Calculations on the (010) orthorhombic palladium telluride Pd$_3$Te$_2$ surface in #72 (21.9 Å thick film) with PBEsol yield a work function of 4.58 eV.
Calculations on the (11$\bar{2}$0) trigonal magnesium boride Mg$_2$B surface in #164 (7.8 Å thick film) with HSE06 yield a work function of 3.79 eV.